Task: estimate the r²SCAN result for Ca2HfGeO6 (No. 36).
Answer: bulk modulus K 118 GPa

Task: estimate the GGA-PBEsol result for Zr6Re6AlSi5 (No. 189).
Answer: bulk modulus K 216 GPa

Task: estimate the r²SCAN result for V2B3 (Cmcm).
Answer: bulk modulus K 294 GPa

Q: What does GGA-PBEsol give for Cd2In3Sn3O12 (R3)?
A: The bulk modulus K is 150 GPa.

Task: estimate the r2SCAN+rVV10 result for cadmium oxide (No. 225).
Answer: bulk modulus K 155 GPa
In experiments on it, the bulk modulus is 140 GPa.

Task: estimate the r²SCAN result for LaY2BiTa2O12 (No. 13).
Answer: bulk modulus K 146 GPa

Task: estimate the GGA-PBEsol result for Cu2GaAlS4 (No. 121).
Answer: bulk modulus K 90 GPa

Task: estimate the r²SCAN result for KC9 (No. 189).
Answer: bulk modulus K 97 GPa

Q: What does r²SCAN give for DyNi2Si (R-3m)?
A: The bulk modulus K is 126 GPa.

Q: What does r2SCAN+rVV10 give for SrNiTeO6 (No. 149)?
A: The bulk modulus K is 116 GPa.

Q: What does r2SCAN+rVV10 give for eta-Mn3N2 (I4/mmm)?
A: The bulk modulus K is 139 GPa.

Task: estimate the r²SCAN result for Sc3CuO (No. 221).
Answer: bulk modulus K 111 GPa